DFT-r2SCAN run on Mg6B14O30S [No. 146] finished: bulk modulus = 128 GPa
DFT-r2SCAN run on BiPt15Ti4 [No. 166] finished: net magnetic moment = 0.00 μB per atom
DFT-r2SCAN run on Sc8MgSiS10 [No. 12] finished: density = 3.07 g/cm³, cohesive energy = 5.38 eV/atom, states at Fermi level = 0.271 per eV per atom
DFT-HSE06 run on MgKP [No. 129] finished: computed least direct gap = 2.54 eV, density = 2.09 g/cm³, energy above competing phases = -164 meV/atom
DFT-r2SCAN run on Cu3La4LiO4Se4 [No. 111] finished: shear modulus = 39 GPa, Young's modulus = 100 GPa
HSE06 with spin-orbit coupling where it matters, at 300 K run on Mg4Sb2O9 [No. 165], carriers: electrons finished: density-of-states mass of the electrons in HSE06 = 0.37 mₑ
r²SCANh run on LiSi6N4 [No. 9] finished: volume = 13.0 Å³ per atom
DFT-r2SCAN run on Sn3CdO7 [No. 2] finished: density = 6.98 g/cm³, energy above competing phases = 62 meV/atom, cohesive energy = 4.50 eV/atom
r²SCAN+rVV10 run on Cs2RbBi2Ta3O12 [Cm] finished: volume = 16.0 Å³ per atom
r²SCAN+rVV10 run on HgCu2TeI2 [No. 36] finished: net magnetic moment = 0.00 μB per atom
r²SCANh run on RuSr4O6 [No. 167] finished: formation energy = -2.59 eV per atom
DFT-r2SCAN run on La2BN3 [Cmcm] finished: volume = 14.3 Å³ per atom